- Na₆AsPS₈ (Pm): PET-MAD-S 1.6 (machine-learned potential) ΔEf -0.96 eV/atom
- GaCo₂Hf (P6₃/mmc): DFT-HSE06 ΔEf -0.07 eV/atom
- Al₅Cu₂Co₂Pt (C2/m): PET-OMat-S (machine-learned potential) ΔEf -0.48 eV/atom
- SnZr₂La (Cmcm): DFT-r2SCAN (remark: doubtful: it includes the strain energy of another functional's geometry) ΔEf -0.50 eV/atom